Simulation summary

A complex of a missing C atom and Al on the Si site (v<sub>C</sub>–Al<sub>Si</sub>) in beta-silicon carbide (3C polytype, charge 0, spin 1/2, about Cs symmetry, nucleus: Si with 3 C at 1.86 to 1.91 Å, 3.22 Å from the atom with the most spin, mean of 2 alike) was studied in DFT-HSE06, where its site spin magnetisation (Voronoi-cell integration) equals 0.108 electrons, its net s-electron spin within the atom's projector augmented-wave sphere equals 0.009 electrons, its net p-electron spin within the atom's projector augmented-wave sphere equals 0.027 electrons and its d-orbital spin population in the atom's PAW sphere equals 0.008 electrons.
A complex of F on the O site and C on the O site (F<sub>O</sub>–C<sub>O</sub>) in ordered Hf<sub>0.5</sub>Zr<sub>0.5</sub>O<sub>2</sub> [Pc, No. 7] (polar orthorhombic phase, Hf and Zr in alternate (001) planes, charge -2, spin 1/2, on the O site with 1 Hf and 2 Zr at a mean 2.11 Å and the O site with 2 Hf and 2 Zr at a mean 2.19 Å, about C1 symmetry, nucleus: Hf with 7 O at 2.05 to 2.26 Å, 3.23 Å from the atom with the most spin) was studied in r²SCAN on HSE06 geometries, where its site spin magnetisation (Voronoi-cell integration) equals 0.080 electrons.
Interstitial Mg in diamond cubic Si [Fd-3m] (charge +1, spin 1/2, about Td symmetry, nucleus: Si with 4 Si at 2.34 to 2.35 Å, 4.84 Å from the atom with the most spin, mean of 4 alike) was studied in r²SCAN on HSE06 geometries (remark: probably depends on the cell's size; sensitive to the k-mesh), where its site spin magnetisation (Voronoi-cell integration) equals 0.025 electrons.
A complex of Y on the Al site and Mg on the Al site (Y<sub>Al</sub>–Mg<sub>Al</sub>) in α-alumina (charge +1, spin 1, about C1 symmetry, nucleus: Y with 8 O at 2.07 to 3.04 Å, part of the defect, 3.11 Å from the atom with the most spin) was studied in r²SCAN on HSE06 geometries, where its site spin magnetisation (Voronoi-cell integration) equals 0.014 electrons.
C on O's site next to F on O's site in HfO2 [Pca21] (charge +2, spin 1/2, on the O site with 3 Hf at a mean 2.10 Å and the O site with 3 Hf at a mean 2.10 Å, about C1 symmetry, nucleus: Hf with 7 O at 2.04 to 2.21 Å and 1 C at 2.85 Å, 2.85 Å from the atom with the most spin) was studied in PBEsol on HSE06 geometries (remark: the electron may be partly the host's own), where its site spin magnetisation (Voronoi-cell integration) equals 0.011 electrons.
Within r²SCAN on HSE06 geometries, a complex of La on the Zr site and Cl on the O site (La<sub>Zr</sub>–Cl<sub>O</sub>) in m-zirconia (charge -1, spin 1/2, on the O site with 3 Zr at a mean 2.09 Å, about C1 symmetry, nucleus: Zr with 7 O at 2.05 to 2.28 Å, 5.57 Å from the atom with the most spin) is found to have a site spin magnetisation (Voronoi-cell integration) of 0.006 electrons.